DFT results

tetragonal RhHgPb4 (I422, #97), under uniaxial strain of +0.75% in the [100] direction
functional: SCAN
density of states within about 0.2 eV of the Fermi level: 0.554 states/eV per atom

PbZn2PSb (P4mm), at 2 GPa
functional: revTPSS
density of states within about 0.2 eV of the Fermi level: 0.395 states/eV per atom

CaSn2ZnO4 (I4mm)
functional: PET-OMAD-S+D3(BJ) (machine-learned potential)
volume: 16.6 Å³/atom

W2S3Se, sheet, +1% biaxial strain in its plane
functional: HSE06 hybrid DFT
computed smallest direct gap: 2.124 eV

tetragonal Pb2TiMnO6 (P4/mmm, #123), under uniaxial strain of -0.8% in the [110] direction
functional: DFT-LDA
density of states within about 0.2 eV of the Fermi level: 0.156 states/eV per atom
spin polarisation near the Fermi level: 82.72 %
largest spin moment on one atom: 2.540 μB
energy relative to the unstrained cell: 0.656 meV/atom
uniaxial stress, positive in tension: -2.175 GPa

trigonal CuIr3Ni2 (P3m1, #156)
functional: RPBE
computed band gap: 0.00 eV

Ge3Si (P-6m2)
functional: HSE06 hybrid DFT
computed band gap: 0.74 eV

trigonal Al3BP3Sb (P3m1, #156)
functional: DFT (PBEsol)
formation energy: -0.08 eV/atom

ZrO2 (P42/nmc)
functional: SevenNet-0 (machine-learned potential)
bulk modulus: 152 GPa
observed: ZrO2 (ZrO2 type, 7-coordinated, P21/c): bulk modulus = 210 GPa

rhombohedral Ba2Zr2Ti3O12 (R-3, #148), ε = +4.5% along [11-20], all other strain components zero
functional: SevenNet-l3i5+D3(BJ) (machine-learned potential)
energy relative to the unstrained cell: 18.35 meV/atom
uniaxial stress, positive in tension: 9.426 GPa

tetragonal HfVO4 (P-4m2, #115)
functional: LDA+U
largest spin moment on one atom: 1.054 μB

cubic Ba2FeI6 (Fm-3m, #225)
functional: DFT (PBE)
density of states within about 0.2 eV of the Fermi level: 0.766 states/eV per atom
spin polarisation near the Fermi level: -85.73 %
largest spin moment on one atom: 3.271 μB